Simulation summary

compound & symmetry & theory & result \\
\hline
Zr$_{4}$AuZn$_{3}$ & Pmm2, No. 25 & r2SCAN & average QTAIM atomic volume of Zr 17.1 Å3; average QTAIM atomic volume of Au 25.7 Å3; average QTAIM atomic volume of Zn 19.7 Å3 \\
Ac$_{3}$ZnFe$_{2}$O$_{9}$ & P$\bar{3}$m1, No. 164 & r²SCAN+U & computed band gap with SOC 0.00 eV \\
CaAlSi & I41md & r2SCAN & absorption cross section per particle volume (C$_{abs}$/V) for a small sphere immersed in water, 400 to 700 nm 13 μm²/μm³; absorption cross section per particle volume (C$_{abs}$/V) for a small sphere immersed in water, 700 to 1350 nm 8.2 μm²/μm³ \\
Ca3Er2PuN6 & C2/m & r2SCAN & electron effective mass for density of states calculations 6.3 mₑ; N$_{C}$ (300 K) 4e+20 cm⁻³; ΔE to next CB (same spin) 0.00 eV; spin splitting between the conduction band edges 0.70 eV; hole mass 1.3 mₑ; valence-band density-of-states effective mass 1.3 mₑ \\
W7Mo5 & Cmmm & r2SCAN & ⟨q$_{Bader}$⟩(W) -0.06 e; ⟨q$_{Bader}$⟩(Mo) 0.08 e \\
BeAs$_{2}$ & P2$_{1}$/c, No. 14 & r2SCAN & electron effective mass for density of states calculations 1.5 mₑ; N$_{C}$ (300 K) 4.6e+19 cm⁻³; energy of the next conduction band above the lowest one 0.00 eV; hole mass 0.36 mₑ; valence-band density-of-states effective mass 0.91 mₑ; valence band effective density of states N$_{v}$ at room temperature 2.2e+19 cm⁻³ \\
Cs$_{2}$LiSbBr$_{6}$ & Fm$\bar{3}$m, No. 225 & r²SCAN+rVV10 & electron effective mass for density of states calculations 1.4 mₑ; N$_{C}$ (300 K) 4.3e+19 cm⁻³; energy of the next conduction band above the lowest one 0.91 eV; hole mass 1.2 mₑ; valence-band density-of-states effective mass 4.5 mₑ; valence band effective density of states N$_{v}$ at room temperature 2.4e+20 cm⁻³ \\
CaFe$_{3}$Si$_{2}$ & P6$_{3}$/mmc, No. 194 & HSE06 & computed bandgap energy 0.00 eV \\
Y5Rh2Cu & I4/mcm & r2SCAN & ⟨q$_{Bader}$⟩(Y) 1.35 e; ⟨q$_{Bader}$⟩(Rh) -2.32 e; ⟨q$_{Bader}$⟩(Cu) -2.12 e \\
NiCoS$_{4}$ & P2/m, No. 10 & r²SCAN+rVV10 & ⟨q$_{Bader}$⟩(Ni) 0.71 e; ⟨q$_{Bader}$⟩(Co) 0.77 e; ⟨q$_{Bader}$⟩(S) -0.37 e \\
CaScHfIr$_{2}$ & I$\bar{4}$m2, No. 119 & r2SCAN & ⟨q$_{Bader}$⟩(Ca) 1.42 e; ⟨q$_{Bader}$⟩(Sc) 1.49 e; ⟨q$_{Bader}$⟩(Hf) 1.41 e; ⟨q$_{Bader}$⟩(Ir) -2.16 e \\
BaSc(AsO4)2 & C2/m & r2SCAN & volumetric mass density 4.10 g/cm3 \\